First-principles data

| compound | space group | case | functional | remark | result |
|---|---|---|---|---|---|
| carbon | Fd-3m | point defect Co<sub>C</sub>, charge -1, spin 1, about C3v symmetry, nucleus: C with 4 C at 1.52 to 1.55 Å, 3.91 Å from the atom with the most spin, mean of 6 alike | PBEsol on HSE06 geometries | - | isotropic ¹³C hyperfine coupling constant 14.0 MHz; ¹³C anisotropic hyperfine parameter b (A∥ = a + 2b) 1.37 MHz; Voronoi spin population of the atom 0.022 electrons |
| w-aluminium nitride | - | C<sub>N</sub>–Li<sub>Al</sub> center, charge 0, spin 1/2, about Cs symmetry, nucleus: C with 1 N at 1.55 Å and 4 Al at 1.90 to 2.27 Å, part of the defect and with the most spin | PBEsol on HSE06 geometries | this charge is never the stable one | isotropic ¹³C hyperfine coupling constant 38.0 MHz; ¹³C anisotropic hyperfine parameter b (A∥ = a + 2b) 48.4 MHz; Voronoi spin population of the atom 0.520 electrons |
| β-carborundum | - | B<sub>C</sub>–N<sub>C</sub> center, 3C polytype, charge +1, spin 1/2, about Cs symmetry, nucleus: C with 4 Si at 1.87 to 1.89 Å, 3.1 Å from the atom with the most spin, mean of 2 alike | PBEsol on HSE06 geometries | - | isotropic ¹³C hyperfine coupling constant 1.56 MHz; ¹³C anisotropic hyperfine parameter b (A∥ = a + 2b) 2.54 MHz; Voronoi spin population of the atom 0.023 electrons |
| ordered Hf<sub>0.5</sub>Zr<sub>0.5</sub>O<sub>2</sub> | Pc | C<sub>O</sub>–La<sub>Hf</sub> center, polar orthorhombic phase, Hf and Zr in alternate (001) planes, charge 0, spin 1/2, on the O site with 2 Hf and 2 Zr at a mean 2.19 Å, about C1 symmetry, nucleus: C with 1 O at 1.40 Å, 2 Zr at 2.15 to 2.59 Å, 1 Hf at 2.17 Å and 1 La at 2.58 Å, part of the defect and with the most spin | PBEsol on HSE06 geometries | this charge is never the stable one | isotropic ¹³C hyperfine coupling constant 28.4 MHz; ¹³C anisotropic hyperfine parameter b (A∥ = a + 2b) 48.2 MHz; Voronoi spin population of the atom 0.529 electrons |
| hexagonal boron nitride | - | C<sub>B</sub>–Mg<sub>B</sub> center, at the measured lattice, charge -1, spin 1/2, about C1 symmetry, nucleus: C with 3 N at 1.33 to 1.43 Å, part of the defect and with the most spin | hybrid DFT (HSE06) | this charge is never the stable one | isotropic ¹³C hyperfine coupling constant 86.3 MHz; ¹³C anisotropic hyperfine parameter b (A∥ = a + 2b) 55.9 MHz; Voronoi spin population of the atom 0.455 electrons; s-orbital spin population in the atom's PAW sphere 0.022 electrons; N<sub>p</sub>↑ − N<sub>p</sub>↓ in the atom's PAW sphere 0.288 electrons |
| HfO2 | Pca21 | C on O's site next to C on O's site, charge -1, spin 1/2, on the O site with 4 Hf at a mean 2.18 Å and the O site with 4 Hf at a mean 2.18 Å, about C1 symmetry, nucleus: C with 1 C at 1.48 Å and 4 Hf at 2.14 to 2.45 Å, part of the defect, 1.48 Å from the atom with the most spin | hybrid DFT (HSE06) | the electron may be partly the host's own | isotropic ¹³C hyperfine coupling constant -1.57 MHz; ¹³C anisotropic hyperfine parameter b (A∥ = a + 2b) 17.8 MHz; Voronoi spin population of the atom 0.210 electrons; s-orbital spin population in the atom's PAW sphere 0.003 electrons; N<sub>p</sub>↑ − N<sub>p</sub>↓ in the atom's PAW sphere 0.088 electrons |